Sc4SiAsS2 (P2/m) by HSE06 → electronic density of states near the Fermi level (within about 0.4 eV) 0.219 states/eV per atom
ordered BaIn3.5Al0.5 (No. 115), neutral indium-site vacancy (V_{In}) (site 3 of 5), 30-atom supercell by LDA → electronic density of states near the Fermi level (within about 0.4 eV) 0.367 states/eV per atom
TaWMo5 (I4mm), neutral Mo vacancy (site 4 of 5), 35-atom cell by SG4 → electronic density of states near the Fermi level (within about 0.4 eV) 0.597 states/eV per atom
Ti2V2Cu (No. 69) by HSE06 → electronic density of states near the Fermi level (within about 0.4 eV) 0.796 states/eV per atom
Sc2AlN (No. 194) by LDA → electronic density of states near the Fermi level (within about 0.4 eV) 0.591 states/eV per atom
Hf2Zr2TaS10 (P-3m1) by HSEsol → electronic density of states near the Fermi level (within about 0.4 eV) 0.176 states/eV per atom
Ti17Sn (No. 67), dopants far apart by HSE06 → electronic density of states near the Fermi level (within about 0.4 eV) 0.639 states/eV per atom
SrZn5 (P6/mmm), Al substituting for Zn (6-fold site), 1 in 30 by r2SCAN → electronic density of states near the Fermi level (within about 0.4 eV) 0.346 states/eV per atom